First-principles data

| compound | symmetry | system | functional | remark | E_surf [J m⁻²] | measured |
|---|---|---|---|---|---|---|
| CsKSe | F-43m | (110) surface, 14.2 Å film | SevenNet-0 (machine-learned potential) | - | 0.15 | - |
| ScBN2 | C2/m | (001) surface, 4.9 Å film | GGA-PBE | - | 0.37 | - |
| BN | F4̄3m, cubic | (110) face, 8.9 Å thick | MACE-MPA-0 (machine-learned potential) | - | 2.88 | - |
| In₂O₃ | C2/m, monoclinic | (100) face, 11.6 Å thick | PW91 | doubtful: it includes the strain energy of another functional's geometry | 0.74 | - |
| Co2B | I4/mcm | (101) surface, 6.4 Å film | SevenNet-l3i5 (machine-learned potential) | - | 2.59 | - |
| TiNbO₄ | Cmmm, orthorhombic | (100) face, 6.6 Å thick | GGA-PBEsol | - | 0.65 | - |
| MnP-type CrP | - | (010) face, 6.0 Å thick | GGA-PBEsol | doubtful | 2.45 | - |
| half-Heusler LuPtBi | - | (110) face, 9.4 Å thick | MACE-MPA-0 (machine-learned potential) | - | 0.90 | - |
| TiC | P6₃/mmc, hexagonal | (0001) face, 4.3 Å thick | GGA-PBE | - | 1.61 | TiC (Fm-3m): mean surface energy 1.19 J/m² (polycrystal) |
| InGa | Pm3̄m, cubic | (110) face, 12.5 Å thick | LDA (VWN) | doubtful: it includes the strain energy of another functional's geometry | 0.57 | - |
| SnGeSSe | R3m, rhombohedral | (112̄0) face, 8.0 Å thick | PET-MAD-S 1.6 (machine-learned potential) | - | 0.28 | - |
| Ni₂Al₅ | C2/m, monoclinic | (100) face, 8.9 Å thick | EAM (force field) | - | 1.42 | - |
| TaReS₂Te₂ | Imm2, orthorhombic | (110) face, 10.2 Å thick | MACE-MPA-0 (machine-learned potential) | - | 0.38 | - |
| In₃Ga₃Sb₂As₄ | Cm, monoclinic | (010) face, 19.2 Å thick | r²SCAN+SOC | doubtful: it includes the strain energy of another functional's geometry | 0.58 | - |
| AgCu₂Sn | Pmn2₁, orthorhombic | (100) face, 8.9 Å thick | GGA-PBEsol | - | 0.93 | - |
| InGaN₂ | P3m1, trigonal | (112̄0) face, 8.4 Å thick | MACE-MPA-0 (machine-learned potential) | - | 1.19 | - |